Calculated properties

PET-OMAD-S (machine-learned potential) predicts that Ag1 Cd1 Ga1 Hg1 Te4 in I-4, No. 82 has a transverse wave speed cT in a polycrystalline solid of 1.541 km s⁻¹ and a Debye temperature from elastic constants of 162.0 K.
PET-OMAD-S (machine-learned potential) predicts that Hg5 S3 Se1 Te1 in Imm2, No. 44 (remark: without LO-TO splitting) has a highest-frequency Γ mode without LO–TO splitting of 246 cm^-1.
LDA gives CaMgW2O8 in I-4 a one-third of the trace of the high-frequency dielectric tensor of 4.280, a mean long-wavelength refractive index of 2.069 and a signed birefringence (nε − nω) of 0.032.
HSE06 predicts that the Y-Ni-Cu compound YNiCu in P-6m2, No. 187 has a softest optical mode frequency at q = 0 (negative if unstable) of 113.5 cm^-1.
GW (G0W0@r2SCAN) predicts that As2 Be1 Si1 in I-42d, No. 122 (lattice fixed to that of BeSiP2) has a theoretical VBM–CBM gap of 1.3 eV.
PBEsol gives Al1 As2 Bi2 Ga3 in Cmm2, No. 35 a B0 of 53 GPa.
Experimentally, unstrained Mg2 O4 Si1 (forsterite, Pnma) has an optical gap of 7.5 eV (single crystal, onset of absorption, possibly excitonic, band gap may be higher, optical transmission). r2SCAN+D4 gives Mg2 O4 Si1 in Fd-3m, No. 227 (under biaxial strain of +3% in the (110) plane) a theoretical VBM–CBM gap of 5.3 eV.
PET-OMat-S (machine-learned potential) gives the potassium cadmium phosphide KCdP in P63/mmc, No. 194 a shear modulus (VRH average) of 18.85 GPa, a VRH Young's modulus of 46.29 GPa, a stiffness matrix element C11 of 85.11 GPa, a stiffness matrix element C12 of 30.44 GPa, a stiffness matrix element C13 of 7.15 GPa and a stiffness matrix element C33 of 32.90 GPa.